Calculated properties

| compound | case | functional | r(H–C) for the bond being formed [Å] | Mayer bond index for the forming H-C bond |
|---|---|---|---|---|
| transition state of the gas-phase protolysis TaCp(CO)4 + HI → TaI(CO)4 + CpH | singlet reaction channel | ωB97X-D3(BJ) | 1.22 | 0.59 |